DFT results

SnSi3C2Ge2 in P3m1, neutral point defect v_Sn (site 2 of 2), 48-atom simulation cell, with respect to the elemental phases by GGA-PBEsol → E_f 0.2 eV
CsAgPbF6 in P312, neutral Li interstitial, 27-atom cell, from the pure elements by HSE06 hybrid DFT → E_f -2.9 eV
Sc7YN8 in Fm-3m, neutral point defect v_N (next to 5 Sc and 1 Y), 32-atom simulation cell, with respect to the elemental phases by r2SCAN+SOC (remark: doubtful) → E_f 3.8 eV
Al3W in C2/m, neutral point defect v_Al (site 1 of 6), W-rich limit, 32-atom supercell by r2SCAN+D3(BJ)-ATM+SOC (remark: doubtful: it includes the strain energy of another functional's geometry) → E_f 2.3 eV
Ni4CeB in P6/mmm, neutral point defect v_B, 36-atom simulation cell, with respect to the elemental phases by r2SCAN+rVV10 (remark: doubtful: it includes the strain energy of another functional's geometry) → E_f 1.2 eV
Ru3Sr2O8 in C2/m, neutral point defect v_Ru (site 1 of 2), 26-atom simulation cell, with respect to the elemental phases by r2SCAN meta-GGA → E_f 3.3 eV
Ti2CuO5 in C2/c, neutral point defect v_O (3-fold site), 32-atom simulation cell, with respect to the elemental phases by GGA-PBEsol (remark: doubtful) → E_f 2.9 eV
Ga2AgPd2Sc in P-3m1, neutral point defect Pd_Ag, 36-atom simulation cell, with respect to the elemental phases by SevenNet-0 (machine-learned potential) → E_f -1.0 eV
Zn5CdSeTe5 in P3m1, neutral point defect O_i, 48-atom simulation cell, with respect to the elemental phases by r2SCAN+D3(BJ) → E_f -0.4 eV
Sn7Si5 in Pm, neutral Sn vacancy (site 7 of 7), 24-atom cell, Si-rich by SevenNet-l3i5 (machine-learned potential) → E_f 2.5 eV
Ca3Sb2S4Te2 in C2/m, neutral point defect Te_Ca (site 2 of 2), 33-atom simulation cell, with respect to the elemental phases by PET-OMAD-S+D3(BJ) (machine-learned potential) → E_f 5.5 eV
Sn4Zn in C2/c, neutral point defect Ar_i, Sn-rich limit, 30-atom supercell by optPBE-vdW (remark: doubtful: it includes the strain energy of another functional's geometry) → E_f 2.5 eV
Ca2NbNi3As4 in P-4m2, neutral As vacancy (site 3 of 3), 30-atom cell, from the pure elements by SevenNet-l3i5 (machine-learned potential) → E_f 3.3 eV
SnZn4Au3Ba2 in C222, neutral point defect Sn_Au (4-fold site), 30-atom simulation cell, with respect to the elemental phases by r2SCAN+SOC (remark: doubtful: it includes the strain energy of another functional's geometry) → E_f 0.1 eV
W2La3N6 in I4/mmm, neutral point defect La_i, 33-atom simulation cell, with respect to the elemental phases by MACE-MPA-0 (machine-learned potential) → E_f 3.9 eV
Cr2Sc2CSi2 in C2/m, neutral point defect Si_C, 28-atom simulation cell, with respect to the elemental phases by GGA-PBEsol → E_f 2.3 eV
SnYMg2N in P4/mmm, neutral point defect Mg_Sn, 30-atom simulation cell, with respect to the elemental phases by GGA-PBEsol → E_f 2.2 eV
PdRbCsS2 in Imm2, neutral point defect v_Pd, 35-atom simulation cell, with respect to the elemental phases by SevenNet-0 (machine-learned potential) → E_f 1.6 eV
ZrHfSSe3 in P3m1, neutral point defect O_i, 48-atom simulation cell, with respect to the elemental phases by SevenNet-0+D3(BJ) (machine-learned potential) → E_f -1.5 eV
MnScGe in P31m, neutral point defect v_Sc, 27-atom simulation cell, with respect to the elemental phases by GGA-PBEsol → E_f 3.9 eV
La4Br5Cl in C2/m, neutral point defect v_La (next to 4 Br and 2 Cl), 30-atom simulation cell, with respect to the elemental phases by r2SCAN meta-GGA → E_f 0.2 eV
Zn2Cr3AlSe8 in R-3m, neutral Cu interstitial, 28-atom cell, from the pure elements by MACE-MPA-0 (machine-learned potential) → E_f 0.9 eV
Pd5YCaSi2 in P4/mmm, neutral point defect Pd_i, 36-atom simulation cell, with respect to the elemental phases by r2SCAN meta-GGA → E_f 1.7 eV
Cu2GeSe3 in P31m, neutral point defect v_Se (next to 2 Cu and 2 Ge), 36-atom simulation cell, with respect to the elemental phases by GGA-PBEsol → E_f 0.7 eV